First-principles data

1. clean GaN(10-10) surface, ordered monolayer of the phosphonic acid C12H24F3O3P (R-PO(OH)2 → RPO3H* + H*, R = 12,12,12-trifluorododecyl, H* on a surface anion), molecules packed at 2.43 per nm², 2 to a cell: BEEF-vdW on rev-vdW-DF2 geometries (remark: this kind of calculation missed its lab check; such changes were mostly too negative; protons moved, so the layer isn't quite the equation's product) Φ_coated − Φ_uncoated (step in E_vac at zero band bending) 1.14 eV